HSE06 predicts that non-crystalline As41S50.7Te8.3 (remark: a learned potential made the glass) has a computed gap without tail states of 2.28 eV.
HSE06 gives non-crystalline Ga8Ge30S18Se44 (remark: a learned potential made the glass) a computed gap without tail states of 2.32 eV.
r2SCAN+D3 predicts that non-crystalline Sb11Si13Te76 (remark: a learned potential made the glass) has a computed gap without tail states of 1.07 eV.
HSE06 predicts that amorphous As47Te53 (remark: a learned potential made the glass) has a computed gap without tail states of 1.33 eV.
HSE06 gives non-crystalline Ge33Se13.8Si14Te39.2 (remark: a learned potential made the glass) a computed gap without tail states of 1.58 eV.
HSE06 predicts that non-crystalline As21Ga9Ge10Te60 (remark: a learned potential made the glass) has a computed gap without tail states of 1.36 eV.
r2SCAN+D3 gives non-crystalline Ge18Sb11Te71 (remark: a learned potential made the glass) a computed gap without tail states of 0.91 eV.
HSE06 predicts that non-crystalline As9Ge18Se13.1Te59.9 (remark: a learned potential made the glass) has a computed gap without tail states of 1.42 eV.
r2SCAN+D3 gives non-crystalline As11S16.1Sb10Si17Te45.9 (remark: a learned potential made the glass) a computed gap without tail states of 1.37 eV.
r2SCAN+D3 gives non-crystalline As9S85Si6 (remark: a learned potential made the glass) a computed gap without tail states of 2.43 eV.
r2SCAN+D3 predicts that non-crystalline Ga11Ge8Te81 (remark: a learned potential made the glass) has a computed gap without tail states of 0.89 eV.
HSE06 gives non-crystalline As41Ge18S35.3Te5.7 (remark: a learned potential made the glass) a computed gap without tail states of 2.03 eV.
HSE06 predicts that non-crystalline As24Ga12Ge11.5Se52.5 (remark: a learned potential made the glass) has a computed gap without tail states of 2.10 eV.
r2SCAN+D3 gives non-crystalline Ga10Se69.7Si8Te12.3 (remark: a learned potential made the glass) a computed gap without tail states of 1.21 eV.
HSE06 gives non-crystalline Ge9S46.7Si9Te35.3 (remark: a learned potential made the glass) a computed gap without tail states of 1.95 eV.
HSE06 gives non-crystalline Ge39S8.5Se52.5 (remark: a learned potential made the glass) a computed gap without tail states of 2.09 eV.
r2SCAN+D3 predicts that amorphous Ge30Si20Se31Te19 (remark: a learned potential made the glass) has a computed gap without tail states of 1.41 eV.
HSE06 predicts that non-crystalline Ga11Ge25Sb13Te51 (remark: a learned potential made the glass) has a computed gap without tail states of 1.31 eV.
HSE06 gives amorphous As48Ge6Se46 (remark: a learned potential made the glass) a computed gap without tail states of 2.10 eV.
HSE06 predicts that amorphous Ge18Te82 (remark: a learned potential made the glass) has a computed gap without tail states of 1.23 eV.
r2SCAN+D3 predicts that non-crystalline As13Ge18Se9.5Si16Te43.5 (remark: a learned potential made the glass) has a computed gap without tail states of 1.17 eV.
HSE06 gives non-crystalline Se81Si19 (remark: a learned potential made the glass) a computed gap without tail states of 2.58 eV.
HSE06 gives non-crystalline Ge37Te63 (remark: a learned potential made the glass) a computed gap without tail states of 1.20 eV.
HSE06 predicts that amorphous As25Te51Se24 (remark: a learned potential made the glass) has a computed gap without tail states of 1.47 eV.